Calculated properties

Within r2SCAN, an O atom (neighbours Ga at 1.84 Å (which has 4 O), Zn at 1.84 Å (3 O), Ga at 1.87 Å (4 O); 3.2 Å from the defect) at an O vacancy (charge +2; the missing O was bonded to 2 Ga and 1 Zn; nearest metals Ga at 1.8 Å, Zn at 1.9 Å, Ga at 2.7 Å, In at 3.1 Å and Zn at 3.1 Å) in amorphous In-Ga-Zn oxide (In:Ga:Zn = 1:3:6) (remark: such values missed their lab check; a learned potential made the glass) is found to have a ¹⁷O quadrupole coupling C_Q (eQV_zz/h) of 5.61 MHz and an electric field gradient asymmetry parameter of 0.55. An O atom (bonded to 1 Ga and 3 Zn; to 1 Ga and 2 Zn without the defect; 2.76 Å from the defect) at an O vacancy with one H 3.9 Å away (charge -1; as H on metal; the missing O was bonded to 3 Ga; the metals nearest to the vacant site are Ga at 1.3 Å, Ga at 1.5 Å, Zn at 1.8 Å, Zn at 3.2 Å and Zn at 3.3 Å) in amorphous Ga-Zn-O with Ga:Zn = 1:1 was studied in r2SCAN (remark: not checked against measurements; a learned potential made the glass; metals trap two of the electrons; without the cell's charged background, about 0.2 eV higher per unit of positive charge; with the core hole its sign may differ), where its initial-state ΔBE(O 1s) vs. the O mean in the defect-free film equals -0.16 eV and its initial-state oxygen 1s core-electron binding energy minus that of the same atom without the defect equals -0.30 eV. The 12 non-hydroxyl O atoms (those within 4 Å of the defect) at interstitial H (charge +1; as a hydroxyl; nearest metals Zn at 2.4 Å, Zn at 2.5 Å, Zn at 2.7 Å, In at 2.8 Å and Zn at 3.0 Å) in amorphous In-Zn-O with In:Zn = 1:3 was studied in r2SCAN (remark: not checked against measurements; a learned potential made the glass; without the cell's charged background, about 0.2 eV higher per unit of positive charge), where its average initial-state O 1s core-level binding energy shift relative to the same atoms in the defect-free structure equals 0.14 eV. The Moᵢ defect in ordered AlSb₀.₁₂₅As₀.₈₇₅ in F4̄3m (an ordered alloy) was studied in r2SCAN with HSE06 band edges (remark: a lower state may be missing), where its ZPL (h⁺ capture at q = 0) equals 0.97 eV, its reorganisation energy λ for hole capture by a centre of charge 0 equals 0.16 eV, its mean energy of the phonons coupled to hole capture by a centre of charge 0 equals 38 meV, its lower bound on the Huang–Rhys factor S for hole capture in charge state 0 equals 4.2, its crossing-point barrier for nonradiative multiphonon hole capture by the center in charge state 0 equals 1.03 eV and its emission FWHM at 300 K for hole capture in charge state 0 equals 0.23 eV. Within RPBE on r2SCAN+rVV10 geometries, a polar Pca2_1 ZrO₂(001) slab between the Ti faces of two TiN(111) electrodes shorted together (8 cation planes thick, rock-salt TiN strained to fit the film, abrupt single-domain model, polarization counted from cubic fluorite, with 1/2 O removed and 1/2 N added for each outermost cation at its top interface, polarized away from the top interface) (remark: the same calculation in HSE06 missed its lab check; a band edge is near the Fermi level in r2SCAN+rVV10, so carriers may spill into the film; electrons in the film probably pin an interface's barrier) is found to have an n-type Schottky barrier with polarisation pointing away from the interface of 0.85 eV, an electron barrier height for polarization directed toward the interface of 0.21 eV, a p-type Schottky barrier with polarisation pointing away from the interface of 3.11 eV and a hole barrier height for polarization directed toward the interface of 3.76 eV. An In atom (bonded to 5 O and 1 H; to 5 O without the defect; 2.07 Å from the defect) at an O vacancy with one H 2.5 Å away (charge -1; as H on metal; the missing O was bonded to 2 In and 1 Ga; the metals nearest to the vacant site are In at 1.4 Å, Ga at 1.6 Å, In at 2.2 Å, In at 3.2 Å and In at 3.5 Å) in non-crystalline In–Ga–Zn oxide with [In]:[Ga]:[Zn] = 10:1:1 was studied in HSE06 on r2SCAN geometries (remark: such values missed their lab check, which had only other elements; a learned potential made the glass; metals trap two of the electrons, and in HSE06 such forms are almost never as stable as charge +1), where its ¹¹⁵In quadrupolar coupling constant C_Q equals -213 MHz. Within PBE0-D3(BJ)//ωB97X-D3(BJ), the vapor-phase conversion of CuI into CuH(OH)I via H₂O oxidative addition (remark: the same calculation in ωB97M-V missed its lab check on activation energies; part of the path wasn't followed, so the barrier may be higher) is found to have an enthalpy of activation at 298 K (triplet pathway, from separated reactants) of 269.5 kJ/mol. An O atom (bonded to 2 Ga and 1 Zn; 3.08 Å from the defect) at an O vacancy holding one H (charge +1; as H on metal; the missing O was bonded to 2 Ga and 2 Zn; nearest metals Zn at 1.9 Å, Ga at 1.9 Å, Zn at 2.4 Å, Ga at 2.4 Å and Zn at 3.4 Å) in amorphous Ga-Zn oxide (Ga:Zn = 2:1) was studied in LAK on r2SCAN geometries (remark: such values missed their lab check; a learned potential made the glass), where its ¹⁷O quadrupole coupling C_Q (eQV_zz/h) equals 4.82 MHz. Within RPBE on r2SCAN geometries, the Mg_Ni defect in Al3 Ni2 in P3̄m1 (rich limits set by the pure elements or spontaneous vacancies, ignoring other compounds) (remark: not checked against measurements) is found to have a heat of solution of bulk magnesium at the Ni-rich limit of 2.51 eV and a heat of solution of bulk magnesium at the Al-rich limit of 1.03 eV. The La_Zr-V_O complex in zircon-type ZrSiO₄ (charge -2, spin 1/2, about Cs symmetry, nucleus: Zr with 7 O at 2.13 to 2.32 Å, with the most spin) was studied in HSE06 (remark: hardly checked against measurements for such a metal; the orbital term is left out, and may be large; the isotropic part lacks core polarization), where its anisotropic component (A∥ − A_iso)/2 of the ⁹¹Zr hyperfine tensor equals -19.2 MHz. Within HSE06, the N_O-N_O complex in hexagonal lanthana in P3̄m1 (charge +2, spin 1, on the O site with 6 La at a mean 2.73 Å and the O site with 4 La at a mean 2.39 Å, about Cs symmetry) is found to have a combined contribution of all lanthanum atoms to the net spin magnetisation of 0.23 electrons, a combined contribution of all nitrogen atoms to the net spin magnetisation of 1.65 electrons and a combined contribution of all oxygen atoms to the net spin magnetisation of 0.12 electrons. A C atom (in C2H4; bonded to 2 H and C, and to Ir of the surface; one of 2 alike) of the adsorbed product of the step Et* → CH2=CH2* + H* (earlier: Et is adsorbed alone) on pristine iridium (111) substrate (coverage 0.98 per nm²) was studied in PBEsol ΔSCF on r2SCAN+rVV10 geometries (remark: not checked against measurements; the product may have lower forms), where its E_B(C 1s) + Φ(adsorbate-free surface) − E_B(C 1s, C bonded to 3 H and C in C₂H₆ gas) equals -2.00 eV. Within ωB97M-V/C-PCM//B3LYP-D4, the aqueous cleavage of the Si-O bond of Si(OH)-O at a bridgehead of the cage Si(OSiH2O)3SiH (a cluster model of SiO2) by water (helped by H3PO4) (3 further explicit waters, etchant at 1 mol/L, associative path) (remark: this method missed its lab check; the change with temperature is unreliable) is found to have a log10 of the pseudo-first-order Eyring rate constant per bond in s⁻¹ at 80 °C and 1 mol/L etchant of -4.5 and a log10 of the pseudo-first-order Eyring rate constant per bond in s⁻¹ at 160 °C and 1 mol/L etchant of -3.5. The Mg_Si-Fᵢ complex in 4H-silicon carbide (4H polytype, charge 0, Cs symmetry) was studied in HSE06 at r2SCAN's lattice, where its fluorine–carbon bond distance in the defect center equals 1.433 Å and its magnesium–fluorine bond distance in the defect center equals 1.784 Å. Within r2SCAN, a Zn atom (bonded to 3 O; to 4 O without the defect; 2.70 Å from the defect) at interstitial H (charge -1; as a hydroxyl; nearest metals Zn at 2.5 Å, Ga at 2.7 Å, Zn at 2.7 Å, In at 2.9 Å and In at 2.9 Å) in non-crystalline In–Ga–Zn oxide with [In]:[Ga]:[Zn] = 2:1:3 (remark: not checked against measurements; a learned potential made the glass; it may ionize in a larger cell; metals trap two of the electrons, and in HSE06 such forms are almost never as stable as charge +1; includes a lasting rearrangement of the glass; without the cell's charged background, about 0.2 eV higher per unit of positive charge; with the core hole its sign may differ) is found to have an initial-state ΔBE(Zn 1s) vs. the Zn mean in the defect-free film of 0.68 eV and an initial-state zinc 1s core-electron binding energy minus that of the same atom without the defect of 0.37 eV. Within HSE06, W on Hf's site in HfO2 in Pca21 (charge -2, spin 1, about C1 symmetry, nucleus: Hf with 7 O at 2.08 to 2.27 Å, 3.78 Å from the atom with the most spin) (remark: hardly checked against measurements for such a metal; this charge is never the stable one; the electron may be partly the host's own; the isotropic part lacks core polarization) is found to have an isotropic component of the ¹⁷⁷Hf hyperfine tensor of 5.62 MHz and a dipolar ¹⁷⁷Hf hyperfine coupling constant T (A∥ = a_iso + 2T) of 0.38 MHz. Within ωB97M-V//ωB97X-D3(BJ), the product complex of the gas-phase abstraction Cu(P(CH3)3)(acac) + O → Cu(CH3C(O)CHC(CH2)O)(P(CH3)3) + OH (triplet; acac: acetylacetonate) (remark: not checked against measurements) is found to have a H − H(separated reactants) at 298 K of -224.4 kJ/mol. An O atom (bonded to 1 In and 2 Ga; 3.07 Å from the defect) at an O vacancy with one H 2.5 Å away (charge +1; as H on metal; the missing O was bonded to 3 Ga; the metals nearest to the vacant site are Ga at 1.8 Å, Ga at 2.2 Å, Ga at 2.3 Å, Zn at 2.8 Å and Ga at 3.1 Å) in non-crystalline In–Ga–Zn oxide with [In]:[Ga]:[Zn] = 1:4:1 was studied in HSE06 on r2SCAN geometries (remark: such values missed their lab check; a learned potential made the glass), where its ¹⁷O quadrupole coupling C_Q (eQV_zz/h) equals 6.07 MHz. Within ωB97X-D3(BJ), the gas-phase protolysis SiH3N(CH3)2 + (CH3)2NNH2 → SiH3NHN(CH3)2 + HN(CH3)2 is found to have a Si–N bond distance (reacting bond, first reactant) of 1.72 Å, a Mayer bond order of the first reactant's reacting silicon–nitrogen bond of 1.11, a net charge on the Si atom in reactant 1 by Hirshfeld partitioning of 0.34 e, an internuclear distance of the reacting H–N bond in the second reactant of 1.01 Å and a Mayer bond order (MBO) of the reactive H–N bond in the second reactant of 0.99. An In atom (bonded to 6 O; 2.72 Å from the defect) at interstitial H (charge -1; as a hydroxyl; nearest metals Zn at 2.4 Å, Zn at 2.4 Å, Zn at 2.4 Å, Ga at 2.6 Å and In at 2.7 Å) in non-crystalline In–Ga–Zn oxide with [In]:[Ga]:[Zn] = 5:1:6 was studied in LAK on r2SCAN geometries (remark: such values missed their lab check, which had only other elements; a learned potential made the glass; it may ionize in a larger cell; metals trap two of the electrons, and in HSE06 such forms are almost never as stable as charge +1; includes a lasting rearrangement of the glass; the sign means little, as η is near 1), where its ¹¹⁵In quadrupolar coupling constant C_Q equals -165 MHz. Within PBEsol on r2SCAN+rVV10 geometries, a freestanding (100)-oriented antipolar Pbca Hf₀.₅Zr₀.₅O₂ thin film with a thickness of 6 cation layers (indexed on a 10.0 × 5.2 × 5.1 Å cell, Hf and Zr in alternate planes, with 2 × (O replaced by NH) on each face per 27 Å² cell) (remark: not checked against measurements; the bare film is only metastable) is found to have a formation energy per NH replacing one O of the pristine slab, using NH₃ and producing H₂O (negative if favorable) of 0.784 eV. Cu substituting for Si at the coincidence CoSi₂–w-AlN interface (Si-terminated CoSi₂(111), N-terminated AlN(0001̄)) (one solute atom per 1.10 nm², matched at 9:13 surface cells, rotated by 13.9°, AlN strained by 0.7% and 0.7%) was studied in PBEsol (remark: the same calculation in r2SCAN missed its lab check; an idealized interface, with no sites tried inside the AlN; the conductor would break within itself first), where its change in Griffith work of interfacial separation per solute atom (Rice-Wang, negative if embrittling), solute on the CoSi₂ fracture surface equals 0.83 eV. An O atom (bonded to 1 In, 1 Ga and 1 Zn; 3.25 Å from the defect) at an O vacancy holding two H (charge +2; as one H on metal and a hydroxyl; the missing O was bonded to 1 In, 1 Ga and 2 Zn; nearest metals Zn at 2.0 Å, Zn at 2.0 Å, In at 2.2 Å, Ga at 2.4 Å and Zn at 3.4 Å) in non-crystalline In–Ga–Zn oxide with [In]:[Ga]:[Zn] = 1:1:2 was studied in HSE06 on r2SCAN geometries (remark: such values missed their lab check; a learned potential made the glass), where its ¹⁷O quadrupole coupling C_Q (eQV_zz/h) equals 4.67 MHz. P impurity at the Sigma 11 (113) symmetric tilt boundary about [11̄0] in fcc Ag (one solute atom per 0.70 nm²) was studied in r2SCAN (remark: this method missed its lab check), where its ΔE_seg for the most stable segregation site, bulk Ag substitutional reference (negative = attractive) equals -0.07 eV.